Simulation summary

crystal & space group & case & functional & remark & substitution energy [eV] \\
\hline
FePt$_{2}$Ni & #123 & substitutional In impurity at the Fe site (InFe), 1 of 8 replaced & MACE-MPA-0 (machine-learned potential) & - & -0.19 \\
SnGe$_{13}$ & #1 & substitutional As impurity at the Ge site (AsGe) (site 12 of 13), 1 of 26 replaced & HSE06 & doubtful: it includes the strain energy of another functional's geometry & 0.71 \\
CaAl2Te4 & Cccm & Ge substituting for Al, 1 in 12 & r2SCAN & - & 1.84 \\
Mg$_{2}$Rh & #189 & substitutional In impurity at the Mg site (InMg) (12-fold site), 1 of 18 replaced & r2SCAN & - & -0.18 \\
TiIrRhIn & I-4m2 & Mg substituting for In, 1 in 8 & r2SCAN & - & -0.23 \\
Nb$_{4}$CoP & #124 & substitutional Te impurity at the P site (TeP), 1 of 4 replaced & PET-MAD-S 1.6 (machine-learned potential) & - & 2.98 \\
YIn$_{6}$GaN$_{8}$ & #111 & substitutional Pb impurity at the In site (PbIn) (site 3 of 3), 1 of 12 replaced & r2SCAN & - & 1.89 \\
SrLa2SnO6 & R-3 & Ba substituting for Sr, 1 in 4 & PBEsol+D3 & doubtful: it includes the strain energy of another functional's geometry & 0.98 \\